First-principles data

## tetragonal LaPt<sub>3</sub>B (#99)
GGA-PBEsol results
remark: without LO-TO splitting
highest zone-center phonon: 574 cm-1

## monoclinic MgCd<sub>2</sub>Sc<sub>6</sub>Al<sub>3</sub> (#12), with the lattice vectors of MgCd<sub>2</sub>Sc<sub>6</sub>In<sub>3</sub>
HSE06 results
theoretical band gap: 0.00 eV

## monoclinic FeO<sub>2</sub>Br (#12)
HSE06 results
magnetic moment: 0.00 μB/atom

## Ge3AsO4F3 (R3)
HSE06 results
theoretical band gap: 5.14 eV

## orthorhombic lanthanum yttriate (#74)
GGA-PBEsol results
shear modulus (Hill average): 58.34 GPa
Young's modulus (Hill average): 153.2 GPa
Poisson's ratio (Hill average): 0.313
longitudinal speed of sound in a polycrystal: 5.950 km/s
transverse speed of sound in a polycrystal: 3.104 km/s

## tetragonal Au<sub>2</sub>InAsSe<sub>4</sub> (#82)
MN15-L results
electron effective mass: 0.26 m_e

## tetragonal CrCo<sub>2</sub>PdN (#123), +1.6% axial strain in the [001] direction
r²SCAN results
volume: 11.4 Å³/atom

## Be3ZnS2Te2 (P3m1)
GGA-PBEsol results
lowest optical phonon at the zone centre (negative if imaginary): 44.03 cm⁻¹